Calculated properties

At the r2SCAN+rVV10 level, Ba2SnAs2 [P4/mbm] shows a ρλ along the worst axis of 40.9 ×10⁻¹⁶ Ω m².
According to r2SCAN, HfZrTiNi3PdAs4 [Pm, no. 6] has a ρλ along the worst axis of 289 ×10⁻¹⁶ Ω m².
At the r2SCAN level, Sc6CrRu5 [Cmmm, no. 65] shows a ρλ along the worst axis of 13.7 ×10⁻¹⁶ Ω m².
At the r2SCAN level, Zr2TiAu [P42/mmc, no. 131] shows a ρλ along the worst axis of 23.1 ×10⁻¹⁶ Ω m².
According to r2SCAN, UCoB4 [Pbam] has a ρλ along the worst axis of 100 ×10⁻¹⁶ Ω m².
At the r2SCAN level, La3Cu4In2 [C2/m, no. 12] shows a ρλ along the worst axis of 30.2 ×10⁻¹⁶ Ω m².
According to r2SCAN, TiAu4Al [Cmmm, no. 65] has a ρλ along the worst axis of 33.2 ×10⁻¹⁶ Ω m².
At the r2SCAN level, Sc3Si2 [P4/mbm] shows a ρλ along the worst axis of 26.2 ×10⁻¹⁶ Ω m² and a spin polarization of the current of 27 %.
At the r2SCAN level, Mg2HfAl5 [I4/mmm, no. 139] shows a ρλ along the worst axis of 16.1 ×10⁻¹⁶ Ω m².
At the r2SCAN level, CaLaNi4In2 [Pmm2, no. 25] shows a ρλ along the worst axis of 16.8 ×10⁻¹⁶ Ω m².
At the r2SCAN level, Y2ScMgN [P4/mmm, no. 123] shows a ρλ along the worst axis of 26.4 ×10⁻¹⁶ Ω m².
At the r2SCAN level, Y2AgSn [P21/m, no. 11] shows a ρλ along the worst axis of 50.9 ×10⁻¹⁶ Ω m² and a spin polarization of the current of 38 %.
At the r2SCAN level, La2PdPt4Sn3 [P-4m2, no. 115] shows a ρλ along the worst axis of 45.1 ×10⁻¹⁶ Ω m².
According to r2SCAN, HfMn2Pt8 [C2/m, no. 12] has a ρλ along the worst axis of 28.7 ×10⁻¹⁶ Ω m².
According to r2SCAN, SrCa4La [P4/mmm, no. 123] has a ρλ along the worst axis of 67.3 ×10⁻¹⁶ Ω m² and a spin polarization of the current of -34 %.
At the r2SCAN level, Cu6As [R-3m, no. 166] shows a ρλ along the worst axis of 11.4 ×10⁻¹⁶ Ω m².
According to r2SCAN, Cu2ZnAl [P4/mmm] has a ρλ along the worst axis of 10.6 ×10⁻¹⁶ Ω m².
According to r2SCAN, Mg6PtIn [R-3m, no. 166] has a ρλ along the worst axis of 17.8 ×10⁻¹⁶ Ω m².
According to r2SCAN, Hf3ZrPt4 [Pm, no. 6] has a ρλ along the worst axis of 21.8 ×10⁻¹⁶ Ω m².
At the r2SCAN+rVV10 level, Bi4Se2S [R-3m, no. 166] shows a ρλ along the worst axis of 429 ×10⁻¹⁶ Ω m².
At the r2SCAN level, Ca2MgZn3 [R-3m, no. 166] shows a ρλ along the worst axis of 12.3 ×10⁻¹⁶ Ω m².
At the r2SCAN level, Ni4GeSi3 [P21/m, no. 11] shows a ρλ along the worst axis of 16.7 ×10⁻¹⁶ Ω m².
At the r2SCAN level, Mo2GeB [P63/mmc, no. 194] shows a ρλ along the worst axis of 12.4 ×10⁻¹⁶ Ω m².
At the r2SCAN level, TaV4Ru5 [P4/mmm, no. 123] shows a ρλ along the worst axis of 25.5 ×10⁻¹⁶ Ω m² and a spin polarization of the current of 8 %.
At the r2SCAN level, LaYAuSi3 [Fmmm] shows a ρλ along the worst axis of 40.9 ×10⁻¹⁶ Ω m².
According to r2SCAN, La2RuZn [P21/m, no. 11] has a ρλ along the worst axis of 25.8 ×10⁻¹⁶ Ω m².
At the r2SCAN level, ZrNb2Co9 [R-3m, no. 166] shows a ρλ along the worst axis of 16.8 ×10⁻¹⁶ Ω m² and a spin polarization of the current of 19 %.
At the r2SCAN level, Nb3WMn4 [Pmmm] shows a ρλ along the worst axis of 15.3 ×10⁻¹⁶ Ω m².
According to r2SCAN, Sr2CuGeSi2 [Fmmm, no. 69] has a ρλ along the worst axis of 133 ×10⁻¹⁶ Ω m².
According to r2SCAN, Zr5Rh [P4/mmm, no. 123] has a ρλ along the worst axis of 22.5 ×10⁻¹⁶ Ω m².
According to r2SCAN, Pd6Ag2BP [R-3] has a ρλ along the worst axis of 25.7 ×10⁻¹⁶ Ω m².
According to r2SCAN, famatinite Cu3SbS4 has a ρλ along the worst axis of 143 ×10⁻¹⁶ Ω m².